crystal; space group; system; method; static dielectric constant ε_0; measured
rock-salt KBr; Fm-3m; -; r²SCAN+D4; 4.7; static permittivity = 4.8 (298 K, at 2 MHz)
K2BrCl; P4/mmm; 1 + 1 superlattice; AM05; 6.4; -